{"compound": "HgO₂", "space_group": "Pa3̄", "method": "DFT-r2SCAN", "density [g/cm³]": 9.343, "mean distance to the nearest neighbour [Å]": 1.773, "lattice constant a [Å]": 5.489, "mean distance from the Hg site to its 6 nearest neighbours [Å]": 2.398}
{"compound": "PtSTe", "space_group": "F4̄3m", "method": "DFT-r2SCAN", "density [g/cm³]": 7.797, "mean distance to the nearest neighbour [Å]": 2.503, "lattice constant a [Å]": 10.65, "mean distance from the Pt site to its 3 nearest neighbours [Å]": 2.420}
{"compound": "BaSrGa4O8", "space_group": "P-31m", "method": "DFT-HSE06", "density [g/cm³]": 5.128, "mean distance to the nearest neighbour [Å]": 1.968, "lattice constant a [Å]": 5.391, "lattice constant c [Å]": 8.128, "mean distance from the Ga site to its 4 nearest neighbours [Å]": 1.839}
{"compound": "La₂Ba₂TeS₃", "space_group": "Cm", "method": "DFT-r2SCAN", "density [g/cm³]": 5.202, "mean distance to the nearest neighbour [Å]": 3.048, "lattice constant a [Å]": 14.98, "lattice constant b [Å]": 4.392, "lattice constant c [Å]": 7.642, "β of the conventional cell [°]": 99.79}
{"compound": "Mg₄SiGe₃N₈", "space_group": "P1", "method": "DFT-r2SCAN", "density [g/cm³]": 4.130, "mean distance to the nearest neighbour [Å]": 1.874, "lattice constant a [Å]": 5.122, "lattice constant b [Å]": 5.440, "lattice constant c [Å]": 6.570, "mean distance from Si to its 4 nearest neighbours [Å]": 1.757}
{"compound": "Ga₄CdMgO₈", "space_group": "F4̄3m", "method": "DFT-r2SCAN", "density [g/cm³]": 5.907, "mean distance to the nearest neighbour [Å]": 2.003, "lattice constant a [Å]": 8.487, "mean distance from the Ga site to its 6 nearest neighbours [Å]": 2.004}
{"compound": "Nb₂HfC₃", "space_group": "P3̄m1", "method": "DFT-r2SCAN", "density [g/cm³]": 8.121, "mean distance to the nearest neighbour [Å]": 2.160, "lattice constant a [Å]": 3.741, "lattice constant c [Å]": 13.51, "mean distance from the Nb site to its 4 nearest neighbours [Å]": 2.174}
{"compound": "AlMo₃", "space_group": "Cmcm", "method": "DFT-r2SCAN", "density [g/cm³]": 8.520, "mean distance to the nearest neighbour [Å]": 2.682, "lattice constant a [Å]": 6.184, "lattice constant b [Å]": 8.845, "lattice constant c [Å]": 4.487, "mean distance from the Mo site to its 14 nearest neighbours [Å]": 2.893, "lab value": "AlMo3 (Pm-3n): density 8.2 g/cm³"}
{"compound": "Cd2HgS2Te", "space_group": "P3m1", "method": "DFT-r2SCAN", "density [g/cm³]": 5.965, "mean distance to the nearest neighbour [Å]": 2.589, "lattice constant a [Å]": 4.325, "lattice constant c [Å]": 10.60, "mean distance from the Hg site to its 4 nearest neighbours [Å]": 2.669}
{"compound": "MgAs2", "space_group": "I4122", "method": "DFT-r2SCAN", "density [g/cm³]": 3.995, "mean distance to the nearest neighbour [Å]": 2.529, "lattice constant a [Å]": 7.936, "lattice constant c [Å]": 4.597, "mean distance from Mg to its 4 nearest neighbours [Å]": 2.666}
{"compound": "ZrSrSO₆", "space_group": "P312", "method": "DFT-r2SCAN", "density [g/cm³]": 4.326, "mean distance to the nearest neighbour [Å]": 1.822, "lattice constant a [Å]": 5.120, "lattice constant c [Å]": 5.189, "mean distance from the S site to its 6 nearest neighbours [Å]": 1.682}
{"compound": "SnZnTi₂", "space_group": "P4/mmm", "method": "DFT-r2SCAN", "density [g/cm³]": 6.749, "mean distance to the nearest neighbour [Å]": 2.800, "lattice constant a [Å]": 2.934, "lattice constant c [Å]": 8.000, "mean distance from the Sn site to its 12 nearest neighbours [Å]": 2.987}